At the r²SCAN level, rhombohedral Ba₂RuPdGa₆ (space group R-3m) shows an unscreened free-electron (Drude) plasma energy of 2.71 eV, a lowest of the three principal unscreened plasma energies of 2.47 eV, a position of the lowest plasmon resonance of 11.87 eV, a solar-weighted absorptance of an optically thick sample of 45 %, a T_lum (film thickness 10 nm) of 25 % and a width of the photon-energy range with hyperbolic dispersion of 0.00 eV. At the r²SCAN level, tetragonal Sr₂ScAg₃Sn₄ (space group P-4m2) (remark: metallic, and in good metals electrons carry most of the heat) shows a Pugh's ductility index (B/G) of 2.43, a compressional wave velocity of 3.69 km s⁻¹, a shear wave velocity of 1.90 km s⁻¹, a mean sound speed of 2.13 km s⁻¹, a Debye characteristic temperature of 213 K and a κ_min of 0.47 W/(m K). According to HSE, AgMn3Cl8 (space group C2/m) has a max abs(m) in Mn atomic spheres of 4.49 μ_B, a max abs(m) in Ag atomic spheres of 0.42 μ_B and a max abs(m) in Cl atomic spheres of 0.19 μ_B. According to r²SCAN, monoclinic La₃Pt₈Sn₃ (space group C2/m) has a La 5d PDOS per atom integrated over occupied states of 2.0, an occupied La 5d band centre relative to EF of -3.08 eV, a La 4f PDOS per atom integrated over occupied states of 0.2, an occupied La 4f band centre relative to EF of -2.34 eV, a Pt 5d PDOS per atom integrated over occupied states of 9.0 and an occupied Pt 5d band centre relative to EF of -3.36 eV. At the r²SCAN level, rhombohedral Cu₆Zn₃As₄S₁₂ (space group R3) shows a me* (∥ ab) of 0.59 m_0 and an electron effective mass along the c axis of 1.7 m_0. At the r²SCAN level, hexagonal IrZn₂Ga (space group P6₃/mmc) shows a Ga 4p PDOS per atom integrated over occupied states of 2.6 and an occupied Ga 4p band centre relative to EF of -4.08 eV. At the r²SCAN level, rhombohedral Ti₄Ni₃Ga (space group R-3m) shows a free-carrier plasma frequency of 2.30 eV, a √⟨v_F²⟩ of 1.62 ×10⁵ m/s, a figure of merit ρ0λ of 17.1 ×10⁻¹⁶ Ω m², a minimum plasma frequency of 1.58 eV, a Drude plasma energy (maximum over directions) of 2.59 eV and an electrical resistivity times electron mean free path (ρ·λ) for transport along the best axis of 13.6 ×10⁻¹⁶ Ω m². At the r²SCAN level, tetragonal Pd₉AuZn₂ (space group P4/mmm) shows an atomic volume of 14.8 Å³/atom.